tetragonal In7AsSb6 (I-4m2, no. 119), Cd_In defect (site 2 of 4), site fraction 1/14; LDA; calculated E_LUMO − E_HOMO: 0.000 eV
beta-Ge3N4, As_N defect (site 2 of 2), site fraction 1/24; HSE06; calculated E_LUMO − E_HOMO: 1.899 eV
monoclinic NbTe4 (C2/c, no. 15), Fe_Nb defect, site fraction 1/6; HSE03 (remark: doubtful: the moment doesn't fit the electron count, so bands are partly filled on this k-mesh); calculated E_LUMO − E_HOMO: 0.000 eV; total spin moment m_s of the cell: 4.497 Bohr magnetons; largest single-site spin moment (m_max): 3.420 Bohr magnetons
trigonal ordered WS0.5Se1.5 (P3m1, no. 156), V_W⁰ defect (site 1 of 4), supercell size: 48 atoms; HSEsol (remark: doubtful: a hybrid seldom loses a moment, so this one has probably kept a false state from its start); calculated E_LUMO − E_HOMO: 0.000 eV; total spin moment m_s of the cell: 0.000 Bohr magnetons; largest single-site spin moment (m_max): 0.179 Bohr magnetons
triclinic Pb2CdSn3S6 (P-1, no. 2), Sn_i⁰ defect, supercell size: 36 atoms; PBEsol; calculated E_LUMO − E_HOMO: 0.017 eV
rhombohedral ordered Si0.5Ge0.25Sn0.25 (R3m, no. 160), C_Sn defect (site 1 of 2), site fraction 1/8; HSE06; calculated E_LUMO − E_HOMO: 0.056 eV
triclinic Ag2CuAsO4 (P1, no. 1), H_O defect (site 3 of 4), site fraction 1/16; HSE06; calculated E_LUMO − E_HOMO: 1.548 eV; total spin moment m_s of the cell: 1 Bohr magnetons; largest single-site spin moment (m_max): 0.748 Bohr magnetons
cubic MgYHgTl (F-43m, no. 216), Tl_Y⁰ defect, supercell size: 32 atoms; PBEsol; calculated E_LUMO − E_HOMO: 0.000 eV
orthorhombic Hg3Se2Te (Pmm2, no. 25), In_Hg defect (site 4 of 4), site fraction 1/12; HSE06; calculated E_LUMO − E_HOMO: 0.000 eV
Ag3CuF8 (R-3m), neutral Cu-on-Ag antisite, 24-atom cell; HSE06; calculated E_LUMO − E_HOMO: 0.000 eV; total spin moment m_s of the cell: 0.000 Bohr magnetons; largest single-site spin moment (m_max): 1.173 Bohr magnetons
monoclinic ordered In0.75Ga0.25As (Cm, no. 8), Pb_Ga defect (site 1 of 2), site fraction 1/6; PBEsol; calculated E_LUMO − E_HOMO: 0.000 eV
monoclinic ordered InP0.25As0.375Sb0.375 (Cm, no. 8); HSE06; calculated E_LUMO − E_HOMO: 0.090 eV
monoclinic ordered Sn0.25Ge0.1875Si0.5625 (Pm, no. 6); OFR2; calculated E_LUMO − E_HOMO: 0.173 eV
stannite Cu2HgGeS4, Te_S defect, site fraction 1/16; LDA; calculated E_LUMO − E_HOMO: 0.000 eV
titanite-type CaGe2O5 (C2/c, no. 15), Cu_Ca defect, site fraction 1/4; HSE06; calculated E_LUMO − E_HOMO: 3.525 eV; total spin moment m_s of the cell: 1 Bohr magnetons; largest single-site spin moment (m_max): 0.773 Bohr magnetons
Cu3N (Pm-3m), Ti substituting for Cu, 1 in 24; HSE06 (remark: doubtful: the moment doesn't fit the electron count, so bands are partly filled on this k-mesh); calculated E_LUMO − E_HOMO: 0.000 eV; total spin moment m_s of the cell: 2 Bohr magnetons; largest single-site spin moment (m_max): 1.081 Bohr magnetons
alpha-quartz GeO2 (P3_121, no. 152), vanadium substituting for germanium, site fraction 1/9; vdW-DF-cx; calculated E_LUMO − E_HOMO: 0.053 eV
tetragonal PtS (P4_2/mmc, no. 131), In_Pt defect, site fraction 1/16; LDA; calculated E_LUMO − E_HOMO: 0.000 eV
trigonal TiPt4S10 (P-3m1, no. 164); GAM; calculated E_LUMO − E_HOMO: 0.125 eV
GeO, As_O defect in a sheet, 25% As doping; HSE06; calculated E_LUMO − E_HOMO: 0.000 eV
hexagonal BaCdOSe (P6_3mc, no. 186), In_Cd defect, site fraction 1/8; DD-RSH-CAM; calculated E_LUMO − E_HOMO: 0.000 eV
Ti4AlN3 MAX phase; WC; calculated E_LUMO − E_HOMO: 0.000 eV
Tl2Po (P3), Sb substituting for Po (site 1 of 3), 16.7% Sb; optB88-vdW; calculated E_LUMO − E_HOMO: 0.000 eV
orthorhombic ordered GaAs0.5Sb0.5 (Pmn2_1, no. 31), Fe_Ga defect (next to 1 As and 3 Sb), site fraction 1/16; PBEsol (remark: doubtful: the moment doesn't fit the electron count, so bands are partly filled on this k-mesh); calculated E_LUMO − E_HOMO: 0.000 eV